DFT results

[r2SCAN+rVV10] cluster of 2 Au atoms on freestanding single-layer MoS2 with one S vacancy per 16 top-layer S sites, most stable three-dimensional or standing geometry: shortest Au-Au distance within the cluster = 2.50 Å, shortest distance to a surface Mo atom = 2.76 Å, net Bader charge on the cluster = -0.53 e, net Hirshfeld spin moment on the cluster = 0.0 μB, adhesion energy against the free cluster frozen in this shape (positive if bound) = 3.21 eV
[r2SCAN+rVV10] a 5-atom Au cluster on bare Ge(100), with buckled dimers (p(2×2)), lowest flat-lying form (remark: may include a change of the surface itself): shortest Au-Au distance within the cluster = 2.68 Å, shortest distance to a surface Ge atom = 2.41 Å, net Bader charge on the cluster = -1.14 e, net Hirshfeld spin moment on the cluster = 0.0 μB, adhesion energy against the free cluster frozen in this shape (positive if bound) = 9.05 eV